Computed values

tetragonal MnNi₆Zn (P4/mmm) by r2SCAN -> shear modulus 90 GPa, elastic modulus 233 GPa